compound, space group, system, method, remark, result
bare Nb(110), -, 0.92 nm² cell, r2SCAN+rVV10, -, work function 4.69 eV
initially unpassivated molybdenum (100) surface with bromine adsorbed to an areal density of 15.2 atoms/nm², -, 0.79 nm² cell, rev-vdW-DF2//r2SCAN+rVV10, "a rebuilt layer, which a real surface needn't reach; r2SCAN+rVV10 missed its lab check on level shifts; r2SCAN+rVV10's magnetism here may be an artefact", work function 5.74 eV; change in work function from the unmodified surface 1.38 eV
hafnium disilicide, Cmcm, "freestanding NW (wire axis ∥ [100], D = 1.3 nm), 30 atoms per repeat, as Hf10Si20", r2SCAN, this method missed its lab check on elements' work functions; partly reconstructed from the ideal cut, work function 4.36 eV
zirconium disilicide, Cmcm, "unsupported (001) film with a thickness of 0.55 nm, made, 3 atomic layers", r2SCAN, this method missed its lab check on elements' work functions, work function 4.30 eV
diplatinum silicide, I4/mmm, "freestanding NW (wire axis ∥ [100], D = 1.09 nm), 24 atoms per repeat, as Pt16Si8", RPBE on rescaled r2SCAN geometries, this method missed its lab check on elements' work functions, work function 4.95 eV
bare W(100), -, 0.80 nm² cell, rev-vdW-DF2//r2SCAN+rVV10, r2SCAN+rVV10's magnetism here may be an artefact, work function 4.57 eV
PtAl2, Fm-3m, "free-standing 0.83 nm thick (110) film, 4 atomic layers", PBEsol on rescaled r2SCAN geometries, this method missed its lab check on elements' work functions, work function 4.56 eV
AlCl adsorbed on Al/Ru-terminated RuAl(110), -, 1.01 nm² cell, rev-vdW-DF2, "at best metastable in rev-vdW-DF2; a forced packing, past saturation", work function (12.8 per nm²) 5.65 eV
rhenium, P63/mmc, "unsupported (10-10) film with a thickness of 3.11 nm, made, 26 atomic layers, both faces Re-terminated and cut 0.80 Å above the next layer", RPBE on rescaled r2SCAN geometries, this method missed its lab check on elements' work functions, work function 4.55 eV
initially unpassivated palladium (111) surface with bromine adsorbed to an areal density of 5.1 atoms/nm², -, 0.79 nm² cell, r2SCAN+rVV10, its electronic state is in doubt; r2SCAN+rVV10's magnetism here may be an artefact; this method missed its lab check on level shifts, work function 5.39 eV; change in work function from the unmodified surface 0.14 eV
"ZrN(100) slab, initially bare, with O surface coverage of 1.2 atoms per square nanometre", -, 0.84 nm² cell, RPBE//r2SCAN+rVV10, "a rebuilt layer, which a real surface needn't reach", work function 3.51 eV; change in work function from the unmodified surface 1.38 eV
an adlayer of hfac on Ir(100), -, "1.86 nm² cell, hfac: hexafluoroacetylacetonate", rev-vdW-DF2, -, work function (0.5 per nm²) 6.01 eV; mean Bader charge per adsorbate (0.5 per nm²) -1.02 e; work function (1.1 per nm²) 6.16 eV; mean Bader charge per adsorbate (1.1 per nm²) -0.99 e; work function (1.6 per nm²) 6.26 eV; mean Bader charge per adsorbate (1.6 per nm²) -0.97 e